Computed values

With DFT-LDA, we obtain for epsilon-Cu$_{3}$Sn (100) [Pmmn] (8.4 Å thick layer) a density of states within about 0.2 eV of the Fermi level of 0.311 states/eV per atom. With r2SCAN meta-GGA, we obtain for CrPAs (100) [C2/m] (7.3 Å thick layer) (remark: doubtful) a density of states within about 0.2 eV of the Fermi level of 0.638 states/eV per atom. Calculations on Mo$_{2}$P$_{2}$O (0001) [R-3m] (12.4 Å thick layer) with DFT (PBE) yield a density of states within about 0.2 eV of the Fermi level of 0.778 states/eV per atom. With DFT (PBE), we obtain for BaHfCCl [R3m] a density of states within about 0.2 eV of the Fermi level of 0.368 states/eV per atom and a mean Fermi velocity of 4.893 10⁵ m/s.